DFT results

RPBE//rev-vdW-DF2 gives the reaction Al(CH3)2Cl* → Al(CH3)2* + Cl* on Al-terminated RuAl(100) precovered with 2.5 Me-amd per nm² (1.61 nm² cell, Me-amd: N,N'-dimethylacetamidinate) (remark: the saddle has no imaginary mode on a rigid slab; the layer rearranges into a higher form than its reference, and a lower one may exist; the reactant is unbound in this method, so this means little) an intrinsic activation energy of the surface step, from the adsorbed reactant of 0.37 eV.
RPBE//rev-vdW-DF2 gives breakdown of Rh(CH₂CHCH₂)(CO)₂* into Rh(CH₂CHCH₂)(CO)* and CO* on an Rh(211) surface carrying a preadsorbed H layer of 11.2 atoms per nm² (1.07 nm² cell) an intrinsic activation energy of the surface step, from the adsorbed reactant of 0.18 eV and an apparent activation energy relative to the gas-phase reactant of -0.95 eV.
r²SCAN+rVV10//rev-vdW-DF2 predicts that the reaction Si3H8* → SiH3SiH2* + SiH3* on Ru/Si-terminated CsCl-type RuSi(110) precovered with 2.1 tmm per nm² (0.97 nm² cell, tmm: trimethylenemethane) (remark: the same calculation in rev-vdW-DF2 missed its lab check on clean surfaces' barriers; an adsorbate has partly split; it may split as it lands; the barrier may be far too high, as the path may not begin at the reactant's lowest pose; the layer rearranges into a higher form than its reference, and a lower one may exist) has an intrinsic activation energy of the surface step, from the adsorbed reactant of 2.28 eV.
rev-vdW-DF2 predicts that the HfI* → Hf* + I* step on the (100) surface of HfN with mixed Hf/N termination (remark: this method missed its lab check; the top lies below the separated reactants or products) has an intrinsic activation energy of the surface step, from the adsorbed reactant of 0.48 eV.
r²SCAN+rVV10//rev-vdW-DF2 gives the reaction Co(CH2CHCH2)(CO)3* → Co(CH2CHCH2)(CO)2* + CO* on Si-terminated CoSi2(111) precovered with 6.1 CH2CHCH2 per nm² (1.49 nm² cell) (remark: the same calculation in rev-vdW-DF2 missed its lab check on clean surfaces' barriers; the surface itself rearranges; a lower path may have been missed) an intrinsic activation energy of the surface step, from the adsorbed reactant of 1.62 eV and an apparent activation energy relative to the gas-phase reactant of 0.91 eV.
optB88-vdW//rev-vdW-DF2 predicts that the decomposition of SiHCl₃* to SiCl₃* + H* over silicon-terminated Mo₃Si(110) with preadsorbed chlorine (8.9 atoms/nm²) (1.35 nm² cell) (remark: the same calculation in rev-vdW-DF2 missed its lab check on clean surfaces' barriers; the layer rearranges into a higher form than its reference, and a lower one may exist; DFT didn't follow the whole path) has an intrinsic activation energy of the surface step, from the adsorbed reactant of 2.83 eV and an apparent activation energy relative to the gas-phase reactant of 2.44 eV.
r²SCAN+rVV10//rev-vdW-DF2 predicts that the dissociation of adsorbed (CH₃)₂NNH₂ into adsorbed CH₃N(CH₂)NH₂ and H on CH₂CHCH₂-precovered Mo(110) (2.7 CH₂CHCH₂ per nm²) (1.12 nm² cell) (remark: the same calculation in rev-vdW-DF2 missed its lab check on clean surfaces' barriers) has an intrinsic activation energy of the surface step, from the adsorbed reactant of 0.39 eV and a change in apparent activation energy relative to the clean surface, both measured from the gas phase of 0.74 eV.
RPBE//rev-vdW-DF2 gives the reaction Ir(MeCp)(cod)* → Ir(cyclo[C(CH2)CHCHCHCH])(cod)* + H* on Ir(111) precovered with 5.6 NH per nm² (1.61 nm² cell, cod: 1,5-cyclooctadiene) (remark: the layer has a lower arrangement that the search missed; the barrier may be too high, as the path starts above the reactants' lowest state; the search may have missed a lower arrangement of the layer; the reactant is unbound in this method, so this means little) an intrinsic activation energy of the surface step, from the adsorbed reactant of 1.41 eV.
optB88-vdW//rev-vdW-DF2 gives the transfer of one hydrogen atom from CH₃OH* to the surface, leaving CH₂OH*, on Ru(101̄5) initially covered with 1.8 EtCp groups/nm² (1.69 nm² cell) (remark: the same calculation in rev-vdW-DF2 missed its lab check on clean surfaces' barriers) an intrinsic activation energy of the surface step, from the adsorbed reactant of 0.64 eV and an activation energy of the reverse reaction from the separately adsorbed products of 0.91 eV.
optB88-vdW//rev-vdW-DF2 predicts that the reaction Pt(CH3)3(Cp)* → Pt(cyclo[CCHCHCHCH])(CH3)3* + H* on Si-terminated PtSi(011) (axes b < a < c) precovered with 3.8 N(CH3)2 per nm² (1.58 nm² cell) (remark: the same calculation in rev-vdW-DF2 missed its lab check on clean surfaces' barriers) has an intrinsic activation energy of the surface step, from the adsorbed reactant of 1.04 eV and an apparent activation energy relative to the gas-phase reactant of 0.33 eV.
r²SCAN+rVV10//rev-vdW-DF2 predicts that SiH₃Cl* scission to SiH₂Cl* + H* over Ni-terminated δ-phase Ni₂Si (100) (lattice axes b < a < c) carrying 5.7 preadsorbed CO per nm² (1.05 nm² cell) (remark: the same calculation in rev-vdW-DF2 missed its lab check on clean surfaces' barriers; the layer rearranges into a higher form than its reference, and a lower one may exist; it may split as it lands) has an intrinsic activation energy of the surface step, from the adsorbed reactant of 0.03 eV.
rev-vdW-DF2 predicts that SiHCl₃(ads) → SiHCl₂(ads) + Cl(ads) on RhSi(011) (MnP structure, b < a < c), Si termination, Si precoverage 12.6 nm⁻² (1.58 nm² cell) (remark: this method missed its lab check on clean surfaces' barriers; the search may have missed a lower arrangement of the layer; the saddle is mainly another motion than the bond's breaking) has an intrinsic activation energy of the surface step, from the adsorbed reactant of 0.42 eV and an apparent activation energy relative to the gas-phase reactant of -0.03 eV.
RPBE//rev-vdW-DF2 gives the reaction AlH(CH3)2* → Al(CH3)2* + H* on Al/Ni-terminated NiAl(110) precovered with 3.2 PF3 per nm² (0.94 nm² cell) an intrinsic activation energy of the surface step, from the adsorbed reactant of 0.05 eV, an activation energy of the reverse reaction from the separately adsorbed products of 0.22 eV, an apparent activation energy relative to the gas-phase reactant of -0.42 eV and a change in apparent activation energy relative to the clean surface, both measured from the gas phase of 0.59 eV.
optB88-vdW//rev-vdW-DF2 gives the elementary step SiH₂I₂* → SiH₂I* + I* on CoSi(100) (Co/Si termination, CO precoverage 3.4 nm⁻²) (1.17 nm² cell) (remark: the same calculation in rev-vdW-DF2 missed its lab check on clean surfaces' barriers; an adsorbed state may be short-lived) an intrinsic activation energy of the surface step, from the adsorbed reactant of 0.42 eV.
r²SCAN+rVV10//rev-vdW-DF2 gives the TiI₄* → TiI₃* + I* step on Al-terminated Al₃Ti(110) at a CH₃CH(CH₂)CH₃ precoverage of 3.6 nm⁻² (1.4 nm² cell) (remark: the same calculation in rev-vdW-DF2 missed its lab check on clean surfaces' barriers; it may split as it lands) an intrinsic activation energy of the surface step, from the adsorbed reactant of 0.69 eV.
optB88-vdW//rev-vdW-DF2 predicts that the reaction CHCHNH2* → CHCHNH* + H* on Ni/Si-terminated NiSi(010) (axes b < a < c) (remark: the same calculation in rev-vdW-DF2 missed its lab check) has an intrinsic activation energy of the surface step, from the adsorbed reactant of 0.56 eV.
RPBE//rev-vdW-DF2 predicts that the surface reaction cyclo[CH(SiCl₂)CHCHCHCH](ads) → Cp(ads) + SiCl₂(ads) on Si-terminated HfSi(210) (b < c < a setting) has an intrinsic activation energy of the surface step, from the adsorbed reactant of 0.47 eV.
r²SCAN+rVV10//rev-vdW-DF2 gives loss of SiH₃ from adsorbed Si₃H₈, giving SiH₃SiH₂* and SiH₃*, on Si-terminated TaSi₂(101̄2) already carrying 3.9 N(CH₃)₂ per nm² (1.53 nm² cell) (remark: the same calculation in rev-vdW-DF2 missed its lab check on clean surfaces' barriers; an adsorbed state may be short-lived; it may split as it lands; the surface itself rearranges; the layer rearranges into a higher form than its reference, and a lower one may exist; only an estimate, as no saddle converged) an intrinsic activation energy of the surface step, from the adsorbed reactant of 0.90 eV.
optB88-vdW//rev-vdW-DF2 predicts that the decomposition CHCC* → CH* + C2* on CuAl(001) in its η2 phase (Al/Cu-terminated, axes b < c < a) (remark: the same calculation in rev-vdW-DF2 missed its lab check; the surface itself rearranges; a much lower path may exist) has an intrinsic activation energy of the surface step, from the adsorbed reactant of 1.95 eV.
rev-vdW-DF2 predicts that the reaction Ti(N(CH3)2)2Cl2* → Ti(N(CH3)2)2Cl* + Cl* on Al-terminated γ-TiAl(110) precovered with 5.8 C2H5 per nm² (1.37 nm² cell) (remark: this method missed its lab check on clean surfaces' barriers; the surface itself rearranges; the barrier may be too high, as the path starts above the reactants' lowest state; the program warned about an electronic state; the layer rearranges into a higher form than its reference, and a lower one may exist; may include a further rebuilding of the surface) has an intrinsic activation energy of the surface step, from the adsorbed reactant of 1.20 eV.
rev-vdW-DF2 predicts that the reaction Al(CH3CH(CH2)CH3)2(dmap)* → Al(CH3CH(CH2)CH3)(dmap)* + CH3CH(CH2)CH3* on Al-terminated Ni2Al3(10-11) (dmap: 1-dimethylamino-2-propoxide) (remark: this method missed its lab check) has an intrinsic activation energy of the surface step, from the adsorbed reactant of 0.41 eV and an apparent activation energy relative to the gas-phase reactant of -1.58 eV.
rev-vdW-DF2 predicts that the reaction Mo(N(CH3)2)4* → Mo(N(CH3)2)3* + N(CH3)2* on Si-terminated tetragonal MoSi2(112) precovered with 4.8 I per nm² (1.65 nm² cell) (remark: this method missed its lab check on clean surfaces' barriers; includes a transfer of charge that depends on the cell, and is probably overstated; the surface itself rearranges; the layer rearranges into a higher form than its reference, and a lower one may exist; only an estimate, as no saddle converged) has an intrinsic activation energy of the surface step, from the adsorbed reactant of 1.36 eV.
r²SCAN+rVV10//rev-vdW-DF2 predicts that the surface reaction Ni(CH₂CHCH₂)₂(ad) → Ni(CH₂CHCH₂)(ad) + CH₂CHCH₂(ad) on Si-terminated NiSi₂(111) after deposition of 15.6 Si atoms/nm² (1.15 nm² cell) (remark: the same calculation in rev-vdW-DF2 missed its lab check on clean surfaces' barriers) has an intrinsic activation energy of the surface step, from the adsorbed reactant of 0.10 eV, an apparent activation energy relative to the gas-phase reactant of -1.95 eV and a change in apparent activation energy relative to the clean surface, both measured from the gas phase of 1.08 eV.
r²SCAN+rVV10//rev-vdW-DF2 gives SiH₃N(CH₃)₂* → N(CH₃)₂* + SiH₃* on I-precovered, Si-terminated NbSi₂(101̄2) (5.2 I/nm²) (1.53 nm² cell) (remark: the same calculation in rev-vdW-DF2 missed its lab check on clean surfaces' barriers; an adsorbed state may be short-lived; the layer rearranges into a higher form than its reference, and a lower one may exist; further bonds break past the saddle) an intrinsic activation energy of the surface step, from the adsorbed reactant of 1.64 eV.